First-principles data

- trigonal Ru2Co3AgAl6 (space group #164): revPBE net moment 0.09 μB/atom
- Fe3Mn6GeSi2 (space group P-3m1), -0.75% biaxial strain in the (0001) plane: LAK net moment 1.98 μB/atom
- tetragonal IrNi (space group #123), on the lattice of CoNi: DFT-LDA net moment 0.00 μB/atom
- trigonal Ti2Si3C3Sn2 (space group #156): GGA-PBE net moment 0.07 μB/atom
- tetragonal FePdCo2 (space group #123): LDA (VWN) net moment 1.57 μB/atom
- trigonal Na11Ag3Mn2O9 (space group #143): r²SCAN net moment 0.40 μB/atom
- Na3Mn2SbO6 (space group C2/m): PBE+U net moment 0.00 μB/atom
- CoZrO3 (space group R3c): PBE+U net moment 0.00 μB/atom
- LaMnZn2 (space group P4/mmm), -1% uniaxial strain along [100]: GGA-PBEsol net moment 0.80 μB/atom
- Ru2Co3Ni3 (space group P-4m2): DFT-LDA net moment 0.49 μB/atom
- hexagonal Li2Fe3TeO8 (space group #186), +3% biaxial strain in the (0001) plane: GGA-PBE net moment 0.99 μB/atom
- monoclinic Ba5Cr5O14 (space group #12): PBE+U net moment 0.00 μB/atom
- orthorhombic AgCr5O8 (space group #53): PBE+U net moment 1.07 μB/atom
- tetragonal CoNi3CuAl5 (space group #99): revTPSS net moment 0.05 μB/atom
- CoFe3B4 (space group Pm), -3.6% biaxial strain in the (010) plane: GGA-PBE net moment 0.38 μB/atom
- orthorhombic Mn2Co2N (space group #65), +1.5% shear strain between [010] and [100]: GGA-PBE net moment 1.36 μB/atom
- monoclinic PdNi2 (space group #15), +0.8% biaxial strain in the (010) plane: PW91 net moment 0.55 μB/atom
- cubic Ni (space group #225): DFT-LDA net moment 0.61 μB/atom; vs experimental value: saturation moment per atom 0.6 μB (bulk value)
- orthorhombic Co3Ag (space group #47), -3% biaxial strain in the (001) plane: GGA-PBE net moment 1.23 μB/atom
- orthorhombic Hf3VCN3 (space group #38), spins alternating (100) planes: GGA-PBE net moment 0.00 μB/atom
- tetragonal TiAgPt2 (space group #123): LAK net moment 0.25 μB/atom
- tetragonal Co2HfO4 (space group #76): r²SCAN net moment 0.00 μB/atom
- rhombohedral Ni3SeO6 (space group #146), +1% biaxial strain in the (10-10) plane: GGA-PBEsol (remark: not the ground state) net moment 0.59 μB/atom
- cubic VHf (space group #221): GGA-PBEsol (remark: not the ground state) net moment 0.96 μB/atom
- SrTlMnO4 (space group P212121): PBE+U net moment 0.29 μB/atom
- orthorhombic Mn2SeSO8 (space group #38), spins ferromagnetic: r²SCAN net moment 0.83 μB/atom
- cubic Eu2HgBi (space group #225): GGA-PBE net moment 3.70 μB/atom
- Ru2FeSn (space group Fm-3m): LAK net moment 1.12 μB/atom; vs experimental value: saturation moment per atom 0.825 μB (Heusler, 77 K, in a field of 7 kOe)
- rhombohedral Na4VNi3O8 (space group #166): PBE+U net moment 0.31 μB/atom
- monoclinic Li2Ti2VO7 (space group #11): PBE+U net moment 0.08 μB/atom
- orthorhombic EuAl2Sb4 (space group #62): PBE+U net moment 1.00 μB/atom
- monoclinic TiV3O8 (space group #10): DFT-LDA net moment 0.24 μB/atom